First-principles data

β-Si3N4, (Ti_Si + V_N) complex, N sublattice position coordinated by 3 Si atoms, mean separation 1.73 Å, total spin magnetization 0 μB (charge state +1), 1 μB (charge state 0) by DFT-r2SCAN (remark: such values missed their lab check) → relaxation energy (charge +1, from the geometry of charge 0) 0.74 eV, Huang Rhys factor (charge +1, from the geometry of charge 0) 14, effective phonon energy (charge +1, along the +1/0 configuration coordinate) 45 meV, relaxation energy (charge 0, from the geometry of charge +1) 0.76 eV, Huang Rhys factor (charge 0, from the geometry of charge +1) 13, effective phonon energy (charge 0, along the +1/0 configuration coordinate) 47 meV
rutile (TiO2), Fe_Ti defect, net spin moment: 4 μB for charge 0, 5 μB for charge -1 by DFT-HSE06 (remark: depends on the cell's size; from an extrapolated curve; such values missed their lab check) → relaxation energy (charge 0, from the geometry of charge -1) 1.08 eV, Huang Rhys factor (charge 0, from the geometry of charge -1) 28
monoclinic ZrO2 [P21/c], Bi on Zr's site, net spin 1 μB at charge 0 and 0 μB at charge -1 by HISS (remark: one charge is never the lowest (negative U); such values missed their lab check) → relaxation energy (charge 0, from the geometry of charge -1) 0.98 eV, Huang Rhys factor (charge 0, from the geometry of charge -1) 16, effective phonon energy (charge 0, along the 0/-1 configuration coordinate) 55 meV, relaxation energy (charge -1, from the geometry of charge 0) 1.07 eV, Huang Rhys factor (charge -1, from the geometry of charge 0) 18, effective phonon energy (charge -1, along the 0/-1 configuration coordinate) 55 meV
zinc-blende GaAs [F-43m], Cu on Ga's site next to interstitial H, net spin 1 μB at charge 0 and 0 μB at charge -1 by HISS (remark: from an extrapolated curve; such values missed their lab check) → relaxation energy (charge 0, from the geometry of charge -1) 0.10 eV, Huang Rhys factor (charge 0, from the geometry of charge -1) 6.8